Computed values

When a Zn atom (neighbours O at 1.92, 1.98, 1.99 and 2.03 Å; H at 1.71 Å; nearest metal Zn at 2.92 Å; 1.71 Å from the defect) at interstitial H (charge 0; as H on metal; nearest metals Zn at 1.7 Å, In at 2.2 Å, Ga at 2.7 Å, Ga at 3.1 Å and Ga at 3.2 Å) in InGaZnO4 in the amorphous state is calculated with HSE06 on r2SCAN geometries (remark: a learned potential made the glass; the structure isn't a minimum in HSE06; the isotropic part lacks core polarization; this form is never the stable one in HSE06), the isotropic HFCC of ⁶⁷Zn is -70.6 MHz, the ⁶⁷Zn hyperfine principal value (smallest in magnitude) is -47.1 MHz, the intermediate-magnitude principal value of the ⁶⁷Zn hyperfine tensor is -76.7 MHz and the largest-magnitude principal component of the zinc-67 hyperfine interaction is -88.1 MHz.